DFT results

3C-carborundum, N_{i} defect, 3C polytype, charge +2, spin 1/2, about C2v symmetry, nucleus: C with 1 N at 1.26 Å and 2 Si at 1.89 Å, 1.26 Å from the atom with the most spin by r²SCAN on HSE06 geometries -> ∫(ρ↑ − ρ↓) dV over the atom's Voronoi cell 0.144 electrons
elemental silicon-I, (C_{Si} + Sb_{Si}) complex, charge 0, spin 1/2, about C3v symmetry, nucleus: Si with 4 Si at 2.35 to 2.37 Å, 3.49 Å from the atom with the most spin, mean of 3 alike by DD-PBE0 on HSE06 geometries -> ∫(ρ↑ − ρ↓) dV over the atom's Voronoi cell 0.015 electrons
monoclinic HfO2 (P21/c), S on O's site, charge +3, spin 1/2, on the O site with 3 Hf at a mean 2.08 Å, about C1 symmetry, nucleus: Hf with 7 O at 2.09 to 2.25 Å and 1 S at 2.61 Å, 2.61 Å from the atom with the most spin by r²SCAN on HSE06 geometries (remark: this charge is never the stable one) -> ∫(ρ↑ − ρ↓) dV over the atom's Voronoi cell 0.002 electrons
beta-Si3N4 (P63/m), Y on Si's site, charge +1, spin 1, about Cs symmetry, nucleus: Y with 7 N at 2.20 to 2.91 Å, part of the defect, 4.05 Å from the atom with the most spin by r²SCAN on HSE06 geometries -> ∫(ρ↑ − ρ↓) dV over the atom's Voronoi cell 0.001 electrons